Calculated properties

With r²SCAN, we obtain for triclinic Sb2(HPO3)3 (P-1, No. 2) a band gap E_g neglecting spin-orbit coupling (r2SCAN) of 4.45 eV.

Calculations on rhombohedral Rb8HBr3Cl4 (R-3m, No. 166) with r2SCAN+rVV10 yield a size of the Br NMR quadrupolar coupling C_Q of 6.45 MHz and a highest-frequency Br NQR line of 3.23 MHz.

Calculations on La2Pd2Au3 (C2/m) with r²SCAN yield a calculated band gap of 0.00 eV.

Calculations on KAgO (I4/mmm) with r2SCAN shifted to the HSE06 gap yield a long-wavelength refractive index of 1.93, a high-frequency relative permittivity of 3.72, a RI at 589 nm of 2.02, a long-wavelength birefringence of 0.156, a Δn(589 nm) of 0.196 and an Abbe no. of 13.

Calculations on tetragonal AuInSe2 (P-421m, No. 113) with r2SCAN+rVV10 shifted to the HSE06 gap yield a long-wavelength refractive index of 2.76, a high-frequency relative permittivity of 7.60, a RI at 589 nm of 3.06, a long-wavelength birefringence of 0.015, a Δn(589 nm) of 0.104 and a direct absorption onset at α = 1 μm⁻¹ of 2.62 eV.

With r²SCAN, we obtain for monoclinic Ca4Pt2In5 (P2/m, No. 10) a volume of 25.5 Å3/atom.

With r2SCAN+rVV10, we obtain for C4H4Br2CuN8O6 (P21/c) a m_h at 2° to [001] of 5.8 mₑ and an effective mass of holes in the b direction of 17 mₑ.

Calculations on monoclinic Rb3Np(PO4)2 (C2/m, No. 12) with r²SCAN yield an E_hull of 0.0 meV atom⁻¹, a cohesive energy per atom of 5.27 eV atom⁻¹, a density ρ of 4.77 g/cm^3 and a formation energy E_f calculated with spin–orbit coupling (SOC) of -2.668 eV atom⁻¹.

Calculations on tetragonal FeCo2InC (P4/mmm, No. 123) with r²SCAN yield a volume of 11.4 Å3/atom.

Calculations on cubic CeZn (Pm-3m, No. 221) with r²SCAN yield a plasma energy ħω_p of 3.40 eV, an rms Fermi velocity ⟨v_F²⟩^(1/2) of 2.73 ×10⁵ m/s and a resistivity–mean free path product (ρλ) of 13.6 ×10⁻¹⁶ Ω m².

With r²SCAN, we obtain for cubic NaSrB12 (Fm-3m, No. 225) a real part of the dielectric function at 633 nm of 2.2 and an imaginary part of the dielectric constant at a wavelength of 633 nm of 0.46.

Calculations on triclinic GdPSe2S2 (P-1, No. 2) with HSE yield a calculated band gap of 2.61 eV.

Calculations on La12Rh6Sn (Im-3) with r²SCAN yield a lanthanum 5d density of states at the Fermi energy per eV per lanthanum atom of 0.68, a lanthanum 4f density of states at the Fermi energy per eV per lanthanum atom of 0.053, a rhodium 4d density of states at the Fermi energy per eV per rhodium atom of 0.21, a tin 5s density of states at the Fermi energy per eV per tin atom of 0.003 and a tin 5p density of states at the Fermi energy per eV per tin atom of 0.28.

With r2SCAN+rVV10, we obtain for triclinic CdGa2Se3S (P1, No. 1) a hole eff. mass (7° from [011]) of 0.52 mₑ, a hole eff. mass (13° from [110]) of 1.2 mₑ and a hole eff. mass (14° from [1−11]) of 3.0 mₑ.

Calculations on GdOs2 (P63/mmc) with r²SCAN yield an avg. Bader charge (Gd) of 1.51 e and an avg. Bader charge (Os) of -0.76 e.

Calculations on orthorhombic La2Zn3Si6 (Cmcm, No. 63) with r²SCAN (remark: metallic, and in good metals electrons carry most of the heat) yield a bulk modulus divided by modulus of rigidity of 1.42, a longitudinal speed of sound of 5.65 km/s, a shear wave velocity of 3.41 km/s, an average speed of sound of 3.77 km/s, a Debye temperature (Θ_D) of 418 K and a minimum lattice contribution to the thermal conductivity of 0.96 W/m·K.

With r2SCAN+U, we obtain for triclinic Cr4OF11 (P1, No. 1) an elastic constant C44 of 31.9 GPa, an elastic constant C55 of 30.1 GPa, an elastic constant C66 of 106 GPa, an elastic constant C14 of 9.9 GPa, an elastic constant C15 of -0.9 GPa and an elastic constant C16 of -2.3 GPa.

With r²SCAN, we obtain for tetragonal ZrTiGa6 (P4/mmm, No. 123) an interband contribution to ε_2 at 3 eV of 16 and an interband contribution to ε_2 at 5 eV of 13.

With HSE, we obtain for monoclinic K2NaCeCl6 (P21/c, No. 14) a calculated band gap of 4.86 eV.

Calculations on monoclinic C12H15N3S2 (Cc, No. 9) with r2SCAN+rVV10 yield an elastic constant C46 of 2.9 GPa.

With r2SCAN+U, we obtain for monoclinic BaSr2VF8 (P2/m, No. 10) a modulus of rigidity (G) of 29.7 GPa, a modulus of elasticity of 78.1 GPa, a Poisson's ratio ν of 0.31, a density ρ of 4.48 g/cm^3, a K of 69.5 GPa and a universal elastic anisotropy index of 0.12.

With r²SCAN, we obtain for cubic LaRhP (P213, No. 198) an occupation n_5d per La atom of 2.1, an occupied La 5d band center relative to the Fermi level of -2.55 eV, an occupation n_4f per La atom of 0.2, an occupied La 4f band center relative to the Fermi level of -1.96 eV, an occupation n_4d per Rh atom of 8.4 and an occupied Rh 4d band center relative to the Fermi level of -2.80 eV.

With r2SCAN+rVV10 shifted to the HSE06 gap, we obtain for orthorhombic Na2LiCdBr5 (Cmc21, No. 36) a long-wavelength refractive index of 1.82, a high-frequency relative permittivity of 3.32, a RI at 589 nm of 1.86, a long-wavelength birefringence of 0.017, a Δn(589 nm) of 0.018 and an Abbe no. of 28.

With r²SCAN, we obtain for Na2MnRh2Se6 (C2/m) an electron DOS mass m_de of 3.2 mₑ, a conduction band effective density of states N_c at 300 K of 1.4e+20 cm^-3, an energy offset of the next same-spin conduction band of 0.16 eV, a m_h* of 3.3 mₑ, a hole DOS effective mass of 3.8 mₑ and a N_v at 300 K of 1.8e+20 cm^-3.

With r²SCAN, we obtain for rhombohedral Dy2Cu12Ga5 (R-3m, No. 166) an interband contribution to ε_2 at 0.5 eV of 133, an interband contribution to ε_2 at 0.75 eV of 87, an interband contribution to ε_2 at 1 eV of 54, an interband contribution to ε_2 at 1.25 eV of 32, an interband contribution to ε_2 at 1.5 eV of 22 and an interband contribution to ε_2 at 2 eV of 12.

With r²SCAN, we obtain for orthorhombic La3Mg2Ag3In (Amm2, No. 38) a reflectivity (450 nm) of 52 %, a reflectivity (550 nm) of 60 %, a reflectivity (633 nm) of 62 % and a reflectivity (650 nm) of 62 %.

Calculations on monoclinic Y4FePd (C2/c, No. 15) with r²SCAN yield a volume of 26.0 Å3/atom.

With HSE, we obtain for CaVMoO6 (Cc) a calculated band gap of 2.63 eV.

With r²SCAN, we obtain for La2Rh4PtSb3 (P-4m2) a density ρ of 9.92 g/cm^3.

With r²SCAN, we obtain for Y3Pd2Zn (P-3m1) a bandwidth of hyperbolic dispersion of 0.00 eV and an average interband ε₂ between 800 and 2500 nm of 24.

Calculations on hexagonal SnCN2 (P63/mmc, No. 194) with r²SCAN yield a bulk modulus B of 62 GPa.

Calculations on InSb3F18 (P-3c1) with r2SCAN+rVV10 yield an elastic constant C11 of 44.6 GPa, an elastic constant C12 of 12.7 GPa, an elastic constant C13 of 12.0 GPa, an elastic constant C33 of 51.8 GPa, an elastic constant C44 of 14.1 GPa and an elastic constant C14 of -0.2 GPa.